First-principles data

## PtBaSi$_3$ (I4mm), r2SCAN structure
r2SCAN + SOC + Boltzmann transport with a constant mean free path results
remark: the same calculation in r2SCAN missed its lab check
effective carrier density derived from the magnitude of the averaged Hall coefficient at 295 K: 3.79 ×10²² cm⁻³
Hall mobility at 295 K normalized to a 1 nm mean free path: 0.938 cm2/V·s

## Rh$_5$Ca$_2$B$_4$ (Fmmm), r2SCAN structure, axes a < b < c
PBEsol + Boltzmann transport with a constant mean free path results
remark: the same calculation in r2SCAN missed its lab check
effective carrier density derived from the magnitude of the averaged Hall coefficient at 295 K: 1.29 ×10²² cm⁻³
Hall mobility at 295 K normalized to a 1 nm mean free path: 2.70 cm2/V·s

## V$_3$CAs (Cmcm), r2SCAN structure, axes a < c < b
r2SCAN + SOC + Boltzmann transport with a constant mean free path results
remark: the same calculation in r2SCAN missed its lab check
effective carrier density derived from the magnitude of the averaged Hall coefficient at 295 K: 4.38 ×10²² cm⁻³
Hall mobility at 295 K normalized to a 1 nm mean free path: 1.13 cm2/V·s

## C49 hafnium disilicide (Cmcm), r2SCAN structure, axes c < a < b
PBEsol + Boltzmann transport with a constant mean free path results
remark: the same calculation in r2SCAN missed its lab check; so anisotropic that a polycrystal's value can lie far from the mean
effective carrier density derived from the magnitude of the averaged Hall coefficient at 295 K: 0.410 ×10²² cm⁻³
Hall mobility at 295 K normalized to a 1 nm mean free path: 7.09 cm2/V·s